First-principles data

crystal; system; functional; remark; result
Ge adatom defect in free-standing monolayer WSe2 (2H phase); -; rev-vdW-DF2; such values missed their lab check; "(0/−1) charge transition level above the VBM 1.82 eV; (0/−1) charge transition level below the CBM -0.22 eV; position of the 0/-1 defect transition level relative to E_vac -3.49 eV"
SiH2F* dissociation to SiHF* and H* on C54-phase TiSi2(131) with mixed Si/Ti termination (indexed with a < b < c); -; harmonic transition-state theory on r2SCAN+rVV10//rev-vdW-DF2; the same calculation in rev-vdW-DF2 missed its lab check on barriers; "decadic logarithm of the forward rate coefficient in s⁻¹ at 200 °C 7.6; decadic logarithm of the forward rate coefficient in s⁻¹ at 300 °C 8.6; decadic logarithm of the forward rate coefficient in s⁻¹ at 400 °C 9.3; log10 of the backward rate constant in site⁻¹ s⁻¹ at 300 °C and unit coverages 9.2"
free-standing (111) slab of polar orthorhombic (Pca21) Hf0.5Zr0.5O2 with 5 cation layers; P ∥ c, alt. Hf/Zr planes, O swapped for 2 F on both sides, 2× per side per 45 Å²; LDA on r2SCAN+rVV10 geometries; not checked against measurements; "relative energy of the parent bulk polymorph, referenced to bulk monoclinic P21/c 43.3 meV per cation; E_vac(P+ face) − E_vac(P− face) -2.88 eV"
N_O defect in a-In-Ga-Zn-O with a cation ratio of In:Ga:Zn = 2:1:1; at an O position whose bonds measured 1.83 and 1.88 Å to Ga and 2.12 Å to In before the defect was introduced; HSE06 (relaxed in HSE06); "a learned potential made the glass; not checked against measurements, and a related check on crystals missed; one site in one model"; "(+1/0) charge transition level below the CBM 0.58 eV; (0/−1) charge transition level below the CBM 0.84 eV; (+1/−1) charge transition level above the VBM 1.71 eV; (+1/0) charge transition level above the VBM 1.84 eV; (0/−1) charge transition level above the VBM 1.59 eV"